Simulation summary

| Formula | Space group | System | Theory | Remark | Work function [eV] |
|---|---|---|---|---|---|
| orthorhombic PbBa | Cmcm | (0 1 0)-oriented surface, film 19.4 angstroms in thickness | GGA-PBEsol | - | 2.1 |
| WSiGe | P3212 | (0001) surface, 8.9 Å film | HSE | doubtful | 4.4 |
| cubic TiAl<sub>2</sub> | Fm-3m | (1 1 1)-oriented surface, film 7.1 angstroms in thickness | vdW-DF-cx | doubtful: the cells may differ in a second way, such as a distortion that only some of them made, so their differences needn't come from the stated change | 2.8 |
| orthorhombic NiPdSi<sub>2</sub> | Pmn2<sub>1</sub> | (1 0 0)-oriented surface, film 10.2 angstroms in thickness | GGA-PBE | - | 4.7 |